Simulation summary

Calculations on beta-Sn3N4 [P63/m] with GGA-PBEsol yield a density of 5.900 g/cm³, a mean distance to the closest neighbouring atom of 2.029 angstrom, a lattice parameter along the a axis of 8.832 angstrom, a lattice parameter c of 3.435 angstrom and an average Sn-site bond length (4 nearest neighbors) of 2.040 angstrom. In the lab, Sn3N4 (γ, spinel, Fd-3m) shows a density of 7.42 g/cm³. With GGA-PBE, we obtain for tetragonal AlCu [P4/mmm] a density of 5.560 g/cm³, a mean distance to the closest neighbouring atom of 2.612 angstrom, a lattice parameter along the a axis of 2.859 angstrom, a lattice parameter c of 3.309 angstrom and an average Cu-site bond length (12 nearest neighbors) of 2.694 angstrom. Measurements on AlCu (η, C2/m) find a density of 5.31 g/cm³. With GGA-PBEsol, we obtain for Si6O [P-31c] a density of 3.355 g/cm³, a mean distance to the closest neighbouring atom of 2.264 angstrom, a lattice parameter along the a axis of 5.084 angstrom, a lattice parameter c of 8.160 angstrom and an average distance from the Si site to its first coordination shell of 2.264 angstrom. With LDA, we obtain for cubic Zn4TeO7 [F-43m] a density of 5.555 g/cm³, a mean distance to the closest neighbouring atom of 1.891 angstrom and an average Zn-site bond length (4 nearest neighbors) of 1.903 angstrom. Calculations on TaIrO4 [Cmmm] with GGA-PBE yield a density of 10.49 g/cm³, a mean distance to the closest neighbouring atom of 2.015 angstrom, a lattice parameter along the a axis of 6.582 angstrom, a unit-cell edge length b of 6.661 angstrom, a lattice parameter c of 3.155 angstrom and an average Ir-site bond length (6 nearest neighbors) of 2.044 angstrom. With GGA-PBEsol, we obtain for tetragonal Sr2HfFeO6 [P4/mmm] a density of 6.900 g/cm³, a mean distance to the closest neighbouring atom of 2.081 angstrom, a lattice parameter along the a axis of 5.494 angstrom, a lattice parameter c of 4.031 angstrom and an average Hf-site bond length (6 nearest neighbors) of 2.025 angstrom. With GGA-PBEsol, we obtain for SnCSi2Se8 [P3m1] a density of 2.326 g/cm³, a mean distance to the closest neighbouring atom of 2.145 angstrom, a lattice parameter along the a axis of 7.051 angstrom, a lattice parameter c of 13.57 angstrom and an average distance from the Se site to its first coordination shell of 2.170 angstrom. With GGA-PBE, we obtain for Cd7S2Se5 [Immm] a density of 6.452 g/cm³, a mean distance to the closest neighbouring atom of 2.804 angstrom, a lattice parameter along the a axis of 4.006 angstrom, a unit-cell edge length b of 5.687 angstrom, a lattice parameter c of 28.15 angstrom and an average Cd-site bond length (6 nearest neighbors) of 2.841 angstrom. Calculations on trigonal ordered InTe0.25Se0.25S0.5 [P3m1] (P3m1 order with 12% unlike pairs) with PBE+D3(BJ) yield a density of 5.180 g/cm³, a mean distance to the closest neighbouring atom of 2.649 angstrom, a lattice parameter along the a axis of 4.033 angstrom and a lattice parameter c of 33.23 angstrom. With GGA-PBEsol, we obtain for Cs2CuYCl6 [Fm-3m] a density of 3.884 g/cm³, a mean distance to the closest neighbouring atom of 2.745 angstrom, a lattice parameter along the a axis of 10.26 angstrom and an average Y-site bond length (6 nearest neighbors) of 2.617 angstrom. Calculations on cubic In [Pm-3m] with r²SCAN (remark: doubtful) yield a density of 6.775 g/cm³. Experiment gives In (face-centred tetragonal, I4/mmm) a density of 7.31 g/cm³ (293 K). With GGA-PBEsol, we obtain for tetragonal Cr2Ni3Zn [P4/mmm] a density of 8.750 g/cm³, a mean distance to the closest neighbouring atom of 2.461 angstrom, a lattice parameter along the a axis of 2.464 angstrom, a lattice parameter c of 21.60 angstrom and an average Cr-site bond length (12 nearest neighbors) of 2.484 angstrom.